Computed values

a single S adatom on monolayer MoTe2
functional: r2SCAN+rVV10
shortest distance to an Te atom at the most stable adsorption site: 2.26 Å
height above the topmost atom of the clean surface at the most stable adsorption site: 2.07 Å
Bader charge at the lowest-energy site: -0.64 e
Hirshfeld spin moment (absolute value) of the adsorbed atom at its global-minimum adsorption site: 0.00 μB